r2SCAN with HSE06 band edges run on Cu₃Sb₄Y₃ [I4̄3d], Pr_Y defect, Δμ at the growth limit of lowest defect ΔHf finished: formation energy with the Fermi level at midgap = 0.22 eV